Relaxed structures from a DFT study of the etch step (*Ge)SiF3 + HCl(g) → *GeH + SiClF3(g) (HCl breaking the last Si-Ge back bond) on Ge(111), with one H on each top Ge atom

They can include metastable forms, forms that only their symmetry keeps from distorting, and reference structures, such as a clean host or a free molecule. Many lattices were held, and may come from another functional. Learned potentials proposed many of the starting structures, and made any amorphous part.

A slab (1 Cl, 3 F, 54 Ge, 18 H and 1 Si atoms), relaxed in r2SCAN+rVV10 with the first 27 atoms held:
77
Lattice="11.9997 0 0 -5.9999 10.3921 0 0 0 27.5" pbc="T T F"
H 0 0 6
H 4 0 6
H 8 0 6
H -2 3.464 6
H 2 3.464 6
H 6 3.464 6
H -4 6.928 6
H 0 6.928 6
H 4 6.928 6
Ge 0 0 7.541
Ge 4 0 7.541
Ge 8 0 7.541
Ge -2 3.464 7.541
Ge 2 3.464 7.541
Ge 6 3.464 7.541
Ge -4 6.928 7.541
Ge 0 6.928 7.541
Ge 4 6.928 7.541
Ge 0 2.309 8.358
Ge 4 2.309 8.358
Ge 8 2.309 8.358
Ge -2 5.773 8.358
Ge 2 5.773 8.358
Ge 6 5.773 8.358
Ge -4 9.237 8.358
Ge 0 9.237 8.358
Ge 4 9.237 8.358
Ge 0.001 2.312 10.798
Ge 3.999 2.305 10.795
Ge 8.003 2.308 10.79
Ge -1.996 5.773 10.797
Ge 1.994 5.771 10.797
Ge 6.005 5.772 10.796
Ge -3.993 9.241 10.797
Ge -0.003 9.239 10.794
Ge 4.002 9.24 10.796
Ge 2 1.156 11.622
Ge 6.004 1.156 11.609
Ge 10.002 1.155 11.613
Ge 0.001 4.617 11.633
Ge 4.001 4.617 11.603
Ge 8.005 4.614 11.607
Ge -1.996 8.081 11.621
Ge 2.001 8.083 11.603
Ge 6.005 8.083 11.61
Ge 6.001 1.152 14.05
Ge 4.002 4.602 14.048
Ge 8.004 4.614 14.045
Ge 1.993 8.09 14.046
Ge 2.003 1.154 14.067
Ge 9.999 1.154 14.055
Ge 0.001 4.616 14.08
Ge -1.991 8.086 14.066
Ge 6.03 8.097 14.053
Ge 8.001 0.003 14.848
Ge 6.009 3.462 14.843
Ge -3.984 6.913 14.844
Ge 4.016 6.93 14.788
Ge -0.003 0.008 14.859
Ge 4.006 0.002 14.853
Ge 2.003 3.461 14.861
Ge 9.997 3.459 14.854
Ge 0.006 6.928 14.857
H 4.023 0.007 16.401
H 11.985 0 16.405
H 2.025 3.454 16.407
H 6.001 3.468 16.392
H 9.981 3.451 16.403
H 0.026 6.945 16.406
H 8.023 6.879 16.388
H 1.994 10.39 16.394
Si 3.983 6.934 17.138
F 2.918 5.928 17.737
F 3.664 8.362 17.742
F 5.385 6.514 17.774
H 6.832 7.893 18.498
Cl -4.365 8.89 18.586

A slab (1 Cl, 3 F, 54 Ge, 18 H and 1 Si atoms), relaxed in r2SCAN+rVV10 with the first 27 atoms held:
77
Lattice="11.9997 0 0 -5.9999 10.3921 0 0 0 27.5" pbc="T T F"
H 0 0 6
H 4 0 6
H 8 0 6
H -2 3.464 6
H 2 3.464 6
H 6 3.464 6
H -4 6.928 6
H 0 6.928 6
H 4 6.928 6
Ge 0 0 7.541
Ge 4 0 7.541
Ge 8 0 7.541
Ge -2 3.464 7.541
Ge 2 3.464 7.541
Ge 6 3.464 7.541
Ge -4 6.928 7.541
Ge 0 6.928 7.541
Ge 4 6.928 7.541
Ge 0 2.309 8.358
Ge 4 2.309 8.358
Ge 8 2.309 8.358
Ge -2 5.773 8.358
Ge 2 5.773 8.358
Ge 6 5.773 8.358
Ge -4 9.237 8.358
Ge 0 9.237 8.358
Ge 4 9.237 8.358
Ge 0.002 2.309 10.795
Ge 4.004 2.306 10.796
Ge 8.004 2.307 10.793
Ge -1.996 5.77 10.794
Ge 2.003 5.766 10.798
Ge 6.001 5.767 10.797
Ge -3.995 9.234 10.794
Ge 0.005 9.236 10.793
Ge 4.004 9.237 10.795
Ge 2.003 1.15 11.607
Ge 6.007 1.151 11.612
Ge 10.004 1.153 11.614
Ge 0.003 4.616 11.62
Ge 4.004 4.613 11.629
Ge 8.005 4.614 11.611
Ge -1.992 8.079 11.609
Ge 2.007 8.077 11.608
Ge 6.004 8.077 11.611
Ge 2.008 1.148 14.047
Ge -1.988 8.082 14.049
Ge 6.007 1.146 14.053
Ge 10.003 1.151 14.058
Ge 0.003 4.61 14.062
Ge 4.007 4.606 14.081
Ge 8.005 4.61 14.052
Ge 2.008 8.077 14.052
Ge 6.009 8.077 14.058
Ge 1.998 3.45 14.848
Ge -1.996 3.459 14.85
Ge -3.983 6.922 14.828
Ge 0.01 6.921 14.842
Ge 4.007 6.923 14.838
Ge -5.992 10.388 14.837
Ge -1.993 10.388 14.842
Ge 2.007 10.383 14.844
Ge 6.015 3.449 14.851
H 0.017 0.001 16.388
H 4.009 0.003 16.392
H 1.966 3.42 16.393
H 6.051 3.423 16.4
H 9.996 3.456 16.4
H -3.953 6.926 16.376
H 0.014 6.927 16.393
H 3.999 6.946 16.383
H 2.009 10.378 16.394
F 3.869 4.5 17.869
Cl 6.284 6.023 18.581
Si 4.568 5.15 19.112
F 3.589 6.2 19.734
F 4.833 4.025 20.168

A slab (1 Cl, 3 F, 54 Ge, 18 H and 1 Si atoms), relaxed in r2SCAN+rVV10 with the first 27 atoms held:
77
Lattice="11.9997 0 0 -5.9999 10.3921 0 0 0 27.5" pbc="T T F"
H 0 0 6
H 4 0 6
H 8 0 6
H -2 3.464 6
H 2 3.464 6
H 6 3.464 6
H -4 6.928 6
H 0 6.928 6
H 4 6.928 6
Ge 0 0 7.541
Ge 4 0 7.541
Ge 8 0 7.541
Ge -2 3.464 7.541
Ge 2 3.464 7.541
Ge 6 3.464 7.541
Ge -4 6.928 7.541
Ge 0 6.928 7.541
Ge 4 6.928 7.541
Ge 0 2.309 8.358
Ge 4 2.309 8.358
Ge 8 2.309 8.358
Ge -2 5.773 8.358
Ge 2 5.773 8.358
Ge 6 5.773 8.358
Ge -4 9.237 8.358
Ge 0 9.237 8.358
Ge 4 9.237 8.358
Ge 0 2.31 10.79
Ge 4.002 2.304 10.796
Ge 7.996 2.307 10.796
Ge -2 5.775 10.796
Ge 2 5.774 10.794
Ge 6.002 5.772 10.795
Ge -3.994 9.237 10.796
Ge -0.003 9.241 10.799
Ge 4.001 9.237 10.794
Ge 1.998 1.155 11.609
Ge 6.001 1.153 11.633
Ge 10.002 1.155 11.607
Ge 0.001 4.617 11.608
Ge 4.001 4.614 11.606
Ge 8.002 4.616 11.613
Ge -1.996 8.081 11.629
Ge 1.999 8.083 11.609
Ge 6.004 8.082 11.608
Ge 2.001 1.153 14.049
Ge 10.003 1.155 14.046
Ge -0.001 4.615 14.047
Ge 3.999 4.599 14.049
Ge 5.999 1.151 14.082
Ge 8 4.617 14.055
Ge -1.998 8.082 14.078
Ge 1.987 8.088 14.053
Ge 6.017 8.089 14.051
Ge 0.001 0.004 14.847
Ge -1.998 3.461 14.839
Ge 1.994 3.46 14.847
Ge 4.004 6.924 14.797
Ge 3.993 0.001 14.857
Ge 8.013 0.003 14.85
Ge 6.006 3.465 14.858
Ge 0.002 6.915 14.855
Ge 8.003 6.92 14.858
H 3.957 0.02 16.401
H 8.052 0.003 16.396
H -1.99 3.457 16.388
H 2 3.46 16.395
H 6.003 3.483 16.406
H 0.024 6.883 16.401
H 7.992 6.914 16.406
H 6 10.39 16.396
Si 4.019 6.89 17.156
F 3.916 5.425 17.746
F 5.317 7.545 17.779
F 2.789 7.692 17.783
H 1.057 8.635 18.247
Cl -0.047 9.261 18.436

A slab (1 Cl, 3 F, 54 Ge, 18 H and 1 Si atoms), relaxed in r2SCAN+rVV10 with the first 27 atoms held:
77
Lattice="11.9997 0 0 -5.9999 10.3921 0 0 0 27.5" pbc="T T F"
H 0 0 6
H 4 0 6
H 8 0 6
H -2 3.464 6
H 2 3.464 6
H 6 3.464 6
H -4 6.928 6
H 0 6.928 6
H 4 6.928 6
Ge 0 0 7.541
Ge 4 0 7.541
Ge 8 0 7.541
Ge -2 3.464 7.541
Ge 2 3.464 7.541
Ge 6 3.464 7.541
Ge -4 6.928 7.541
Ge 0 6.928 7.541
Ge 4 6.928 7.541
Ge 0 2.309 8.358
Ge 4 2.309 8.358
Ge 8 2.309 8.358
Ge -2 5.773 8.358
Ge 2 5.773 8.358
Ge 6 5.773 8.358
Ge -4 9.237 8.358
Ge 0 9.237 8.358
Ge 4 9.237 8.358
Ge 0.004 2.308 10.792
Ge 4.006 2.307 10.795
Ge 8.002 2.306 10.796
Ge -1.998 5.773 10.796
Ge 2.001 5.773 10.795
Ge 6.007 5.771 10.796
Ge -3.993 9.24 10.795
Ge -0.002 9.238 10.794
Ge 4.003 9.238 10.795
Ge 2.006 1.157 11.614
Ge 6.005 1.151 11.623
Ge 10.006 1.154 11.614
Ge 0.003 4.614 11.609
Ge 4.005 4.617 11.608
Ge 8.006 4.614 11.617
Ge -1.997 8.08 11.622
Ge 2.001 8.083 11.606
Ge 6.007 8.083 11.605
Ge 0 4.614 14.049
Ge 1.985 8.091 14.049
Ge 6.017 8.094 14.047
Ge 2.007 1.154 14.055
Ge 6.003 1.15 14.067
Ge 10.005 1.156 14.054
Ge 4.004 4.599 14.052
Ge 8.003 4.617 14.06
Ge -1.997 8.084 14.068
Ge 0.006 0.007 14.848
Ge -1.996 3.462 14.848
Ge 1.998 3.462 14.849
Ge 0 6.914 14.844
Ge 4.003 6.928 14.789
Ge 4.001 0.001 14.856
Ge 8.012 0.003 14.852
Ge 6.009 3.459 14.856
Ge -3.997 6.924 14.854
H 0.018 0.006 16.394
H 3.988 0.008 16.402
H -1.987 3.46 16.397
H 2.009 3.47 16.399
H 6.008 3.455 16.403
H -0.001 6.884 16.388
H 7.987 6.926 16.404
H 2.037 10.386 16.399
Si 4.005 6.965 17.143
F 2.532 6.851 17.749
F 4.596 8.309 17.736
F 4.828 5.777 17.785
H 1.042 8.181 18.327
Cl 0.147 9.083 18.513
